First-principles data

- CsRb2Na3P2 (cesium rubidium sodium phosphide) (R-3m): HSE06 enthalpy of formation -0.25 eV atom⁻¹
- InGa2AlAs4 (R3m): HISS calculated bandgap 1.41 eV
- MgHg2ZnTe4 (magnesium mercury zinc telluride) (R3m): r²SCAN volume per atom 33.3 Å³/atom
- In3Zn2Sn intermetallic (P4/mmm): SOGGA softest optical mode frequency at q = 0 (negative if unstable) 29.84 cm-1
- BeCd3Se2Te2 (Pmm2): BLYP (remark: doubtful) ε∞ (isotropic average) 8.222, long-wavelength index of refraction (isotropic average) 2.868
- Cs2H2FCl3 (Fmm2), +2.4% uniaxial strain along [100]: PET-OMat-S (machine-learned potential) strain energy 0.810 meV per atom, uniaxial stress (tension positive) 0.384 GPa
- InMnVBr6 (indium manganese vanadium bromide) (P312): r²SCAN calculated bandgap 0.00 eV
- MoIr3 intermetallic (P63/mmc): r²SCAN enthalpy of formation -0.35 eV atom⁻¹
- HfSnO4 (hafnium tin oxide) (Cmmm), -0.75% biaxial strain in the (100) plane: r²SCAN (remark: doubtful: two programs disagree under PBEsol) maximum distance from O to its first-shell neighbors 2.069 Å
- Pb3Hg5S6Se2 (P3m1): HSE06 calculated lowest direct band-gap energy E_dir 0.581 eV
- L12 ScIr3: LDA average DOS within approximately ±0.2 eV of the Fermi level 0.995 states/eV per atom, avg. Fermi velocity vF 4.184 10⁵ m/s
- RbCsMgBrCl3 (I4mm), +2% biaxial strain in the (001) plane: HSE06 softest optical mode frequency at q = 0 (negative if unstable) 44.52 cm-1